Calculated properties

PBE predicts that Al₂PSb (R3m, #160) (-0.5% biaxial strain in the (0001) plane) has a lattice parameter a of 4.119 Å, a cell length c of 20.44 Å, a calculated density of 3.429 g/cc, a mean NN distance of 2.464 Å, a shortest Al–neighbor distance in the first coordination shell of 2.389 Å and a d_max from Al to its first coordination shell of 2.676 Å.

RPBE gives B1 BeTe (remark: doubtful: it includes the strain energy of another functional's geometry) a relative energy vs. the sphalerite-type polymorph of 489.3 meV atom⁻¹.

r2SCAN gives rock-salt VH (Fm-3m) (remark: without LO-TO splitting) a highest-frequency Γ mode without LO–TO splitting of 1039 cm-1.

PBEsol predicts that Heusler MnPd2Al (Fm-3m) (remark: without LO-TO splitting) has a highest-frequency Γ mode without LO–TO splitting of 265 cm-1.